NO$_{3}$Sc$_{3}$ (P2$_{1}$/m, #11), Si$_{\mathrm{N}}$ center, on 1 of 4 sublattice sites by r²SCAN+D3(BJ)-ATM => net spin magnetisation per cell 1 Bohr magnetons, largest on-site spin moment 0.299 Bohr magnetons
Ir$_{3}$RhV$_{6}$ (Amm2, #38) by PBEsol => V/N 13.3 Å^3/atom